DFT results

(11-20)-oriented trigonal MnNaCs$_{2}$H$_{6}$ surface in P-3m1, 12.4 Å film | MS0 | magnetization M: 0.20 μB/atom